{"compound": "LaYTa2O8", "space_group": "C2, no. 5", "system": "neutral Ta vacancy (VTa) (site 1 of 2), 24-atom cell", "method": "DFT (PBEsol)", "average outward breathing displacement of the defect's nearest neighbours [angstrom]": 0.276, "max. displacement of host atoms [angstrom]": 0.406}
{"compound": "rock-salt stannous telluride", "system": "neutral Sn-on-Te antisite defect (SnTe), 32-atom cell", "method": "DFT (LDA)", "average outward breathing displacement of the defect's nearest neighbours [angstrom]": -0.086, "max. displacement of host atoms [angstrom]": 0.086}